First-principles data

formula; symmetry; theory; real part of the dielectric function at 633 nm; absorptive part ε2 of the complex permittivity for 633 nm light
AgCa₂Mg; P4/mmm; r2SCAN; -7.6; 7.2
C₂La₆NSe₃; C2/m; r2SCAN; 5.4; 4.4
Ba2InZrO6; P4/mmm; r2SCAN; 1.7; 0.16
CrRh5Ir2; I4/mmm; r2SCAN; -25; 40